* Rb₂KCl₃ (space group P-3m1, no. 164): DFT-PBEsol volume 33.5 Å³/atom